crystal & case & method & summed spin population Σρ(Ga) [electrons] & summed spin population Σρ(Mn) [electrons] & summed spin population Σρ(N) [electrons] & summed spin population Σρ(O) [electrons] \\
\hline
GaN & pair made of an O-on-N substitution and a Mn-on-Ga substitution, charge state +1, S = 2, approximately Cs symmetry & DD-PBE0 on HSE06 geometries & 0.09 & 3.81 & 0.02 & 0.08 \\